Calculated properties

r²SCAN+rVV10 predicts that TiMn₅Ga₃Sn (space group Pm) has a magnetic moment per atom of 1.53 μB/atom.

r²SCAN+rVV10 gives Tl₂ZnBr₄ (space group P4₂/nnm) a magnetic moment per atom of 0.00 μB/atom.

GGA-PBE predicts that Ba₂SbH (space group R3̄m) has a magnetic moment per atom of 0.00 μB/atom.

r²SCAN gives Lu₂Cu₂In (space group P4/mbm) a magnetic moment per atom of 0.00 μB/atom.

r²SCAN+D4 predicts that CuNbBr₆ (space group P1) has a magnetic moment per atom of 0.00 μB/atom.

HSE predicts that K₂LiCoH₆ (space group Fm3̄m) has a magnetic moment per atom of 0.00 μB/atom.

r²SCAN predicts that Sr₂CrN₃ (space group P1̄) has a magnetic moment per atom of 0.00 μB/atom.

r²SCAN predicts that Y3Zn11 (space group Immm) has a magnetic moment per atom of 0.00 μB/atom.

GGA-PBEsol predicts that Ti₃Ta₂N₆ (space group C2/m) has a magnetic moment per atom of 0.00 μB/atom.

r²SCAN+rVV10 gives AgSnBr₃ (space group R3c) a magnetic moment per atom of 0.00 μB/atom.

r²SCAN predicts that NdMn₆GaSn₅ (space group P6̄m2) (remark: 4f moments left out) has a magnetic moment per atom of 0.00 μB/atom.

HSE predicts that Na₃Li(SO₄)₂ (space group P4̄) has a magnetic moment per atom of 0.00 μB/atom.